First-principles data

monoclinic SrTeO₃ (strontium tellurite) (P2₁/m), (001) surface plane
functional: r²SCAN
VBM depth below vacuum: 5.12 eV